First-principles data

formula  symmetry  case  functional  remark  result
TaRhCoCu  F-43m  -  LDA  -  volume 12.8 Å³/atom
MgHg2S3  P-3m1  -  PET-OMAD-S (machine-learned potential)  without LO-TO splitting  top optical phonon 261 cm-1
V8CrMo3  C2/m  +1% biaxial strain in the (100) plane  r²SCAN  -  volume 13.8 Å³/atom
Mn2Fe3Pt5  P4/mmm  -  vdW-DF-cx  not the ground state; doubtful: it includes the strain energy of another functional's geometry  energy of formation -0.21 eV/atom